DFT results

Crystal, Theory, Remark, Result
non-crystalline Hf0.51Ti0.33Y0.16O1.92, r2SCAN with HSE06's shift, a learned potential made the glass, calculated Tauc gap 4.37 eV; optical constant n at 633 nm 2.169
non-crystalline Sb51Se49, r2SCAN with HSE06's shift, "a learned potential made the glass; this method failed a lab check: Tauc gap, between like materials", calculated Tauc gap 0.863 eV
non-crystalline Ge23Sb23Se29Te25, r2SCAN with HSE06's shift, a learned potential made the glass, optical constant n at 1550 nm 4.037
non-crystalline Si0.64Al0.28Ba0.08OxNy (N/(N+O) = 0.35), r2SCAN+rVV10, a learned potential made the glass, volumetric mass density 3.035 g cm⁻³; modulus of elasticity in tension 114 GPa; mean cation coordination number 4.35; mean bond length ⟨d⟩ 1.892 angstrom; energy of formation ΔEf -2.34 eV/atom
amorphous Ti84Hf16 oxide, r2SCAN with HSE06's shift, a learned potential made the glass, calculated Tauc gap 4.13 eV; optical constant n at 633 nm 2.361
non-crystalline Zr0.55Hf0.21Ba0.17Sc0.07O1.795, r2SCAN with HSE06's shift, a learned potential made the glass, calculated Tauc gap 5.27 eV; optical constant n at 633 nm 2.067
non-crystalline Ge11Si5Te84, r2SCAN+rVV10, a learned potential made the glass, volumetric mass density 5.352 g cm⁻³; modulus of elasticity in tension 17.8 GPa; ⟨CN⟩ 2.42; mean bond length ⟨d⟩ 2.709 angstrom; energy of formation ΔEf 0.0779 eV/atom
non-crystalline In0.42Si0.28Al0.15Sn0.15O1.715, r²SCAN, a learned potential made the glass, static k value 11.2
non-crystalline Ge8In20Sb32Te40, r2SCAN with HSE06's shift, "a learned potential made the glass; this method failed a lab check: Tauc gap, between like materials", calculated Tauc gap 0.329 eV
non-crystalline Y0.45Nb0.29Hf0.26O1.92, r²SCAN, a learned potential made the glass, static k value 18.2
non-crystalline Sn0.49In0.31Ga0.11Al0.09O1.745, r²SCAN, a learned potential made the glass, static k value 13.6
non-crystalline Ge27In20Sb23Se30, r2SCAN with HSE06's shift, a learned potential made the glass, optical constant n at 1550 nm 4.893
amorphous Ge5Te65S30, r2SCAN+rVV10, a learned potential made the glass, volumetric mass density 4.846 g cm⁻³; modulus of elasticity in tension 17.6 GPa; ⟨CN⟩ 2.26; mean bond length ⟨d⟩ 2.607 angstrom; energy of formation ΔEf 0.0723 eV/atom
non-crystalline As51Se49, r2SCAN+D3, a learned potential made the glass, per-atom formation energy -0.00894 eV/atom
non-crystalline In0.36Al0.26Ga0.24Sn0.14O1.57, r2SCAN with HSE06's shift, a learned potential made the glass, optical constant n at 633 nm 1.942
amorphous Si49Al29Mg22 oxide, r2SCAN with HSE06's shift, a learned potential made the glass, calculated Tauc gap 6.13 eV; optical constant n at 633 nm 1.558